tetragonal Nb5Pt4Zn intermetallic in P4/mmm; DFT (r2SCAN); nearest-neighbour Nb–Zn distance: 2.80 angstrom; Nb–Nb nearest-neighbor distance: 2.81 angstrom; Pt–Pt nearest-neighbor distance: 2.81 angstrom
rhombohedral Pb2SbI in R-3m; r2SCAN+rVV10; iodine electric field gradient (Vzz): 8.13 ×10²¹ V/m²; electric field gradient asymmetry η at the iodine nucleus: 0.00; magnitude of the I quadrupole coupling constant: 135 MHz; highest I NQR frequency: 40.6 MHz
Rb2UBr6 in Fm-3m; r2SCAN+U; E_VBM − E_VBM(opposite spin): 0.90 eV; energy separation between the spin-up and spin-down conduction band minima: 1.01 eV
orthorhombic Pd6Ag5As (palladium silver arsenide) in Immm; DFT (r2SCAN); free-carrier plasma energy without interband screening: 4.33 eV; minimum Drude plasma frequency over polarization directions: 3.94 eV; LSPR quality factor −ε′/ε″ (λ = 633 nm): 0.47; percentage of solar radiation absorbed by an opaque slab: 36 %; luminous transmittance T_lum for a 10 nm thin film: 30 %; width of the photon-energy range with hyperbolic dispersion: 0.00 eV
orthorhombic CuPd2PtO6 (copper palladium platinum oxide) in Cmmm; hybrid DFT (HSE06); theoretical band gap Eg: 0.00 eV
SrIn6Sn in Cmmm; DFT (r2SCAN); free-carrier plasma energy without interband screening: 6.22 eV; minimum Drude plasma frequency over polarization directions: 5.95 eV; lowest bulk plasmon energy: 11.16 eV; LSPR quality factor −ε′/ε″ (λ = 633 nm): 1.6; percentage of solar radiation absorbed by an opaque slab: 16 %; luminous transmittance T_lum for a 10 nm thin film: 18 %
rhombohedral C3H18N3Na3O9S3 in R-3; r2SCAN+rVV10; theoretical band gap Eg: 3.31 eV
orthorhombic K2PdS2 (potassium palladium sulfide) in Immm; hybrid DFT (HSE06); theoretical minimum direct energy gap: 2.79 eV; theoretical fundamental gap including spin–orbit effects: 2.23 eV